Cu2CdSnSe3Te (Ama2)
functional: DFT (r2SCAN)
density: 5.772 g/cm³
mean distance to the nearest neighbour: 2.494 Å
lattice constant a: 8.414 Å
lattice constant b: 8.431 Å
lattice constant c: 11.72 Å

SnO2 (C2/m)
functional: DFT (r2SCAN)
density: 6.506 g/cm³
mean distance to the nearest neighbour: 2.058 Å
lattice constant a: 14.91 Å
lattice constant b: 3.204 Å
lattice constant c: 4.840 Å
β of the conventional cell: 93.29 °
lab value: SnO2 (cassiterite, P42/mnm): density = 7 g/cm³ (synthetic)

Sc4Fe (I4/m)
functional: DFT (r2SCAN)
density: 3.723 g/cm³
mean distance to the nearest neighbour: 2.684 Å
lattice constant a: 8.114 Å
lattice constant c: 3.194 Å
mean distance from the Fe site to its 8 nearest neighbours: 2.684 Å

Mg2PbHg2Te5 (R3m)
functional: DFT (r2SCAN)
density: 5.824 g/cm³
mean distance to the nearest neighbour: 2.848 Å
lattice constant a: 4.632 Å
lattice constant c: 59.62 Å
mean distance from the Hg site to its 4 nearest neighbours: 2.850 Å

In3Al2N2Sb3 (R3m)
functional: DFT (r2SCAN)
density: 5.411 g/cm³
mean distance to the nearest neighbour: 2.356 Å
lattice constant a: 4.069 Å
lattice constant c: 50.84 Å
mean distance from the N site to its 4 nearest neighbours: 2.305 Å

La6Co2Pd (P-31m), P-31m ordered phase, 33% dissimilar pairs
functional: DFT (r2SCAN)
density: 5.981 g/cm³
mean distance to the nearest neighbour: 2.779 Å
lattice constant a: 7.104 Å
lattice constant c: 13.44 Å

HfTa3O6 (R-3)
functional: DFT (r2SCAN)
density: 9.773 g/cm³
mean distance to the nearest neighbour: 2.046 Å
lattice constant a: 8.131 Å
lattice constant c: 14.55 Å
mean distance from the Ta site to its 5 nearest neighbours: 2.141 Å

SnTeS4 (P-1), P-1 ordered phase, 58% dissimilar pairs
functional: HSE06+D3
density: 4.234 g/cm³
mean distance to the nearest neighbour: 2.550 Å
lattice constant a: 8.335 Å
lattice constant b: 8.389 Å
lattice constant c: 9.866 Å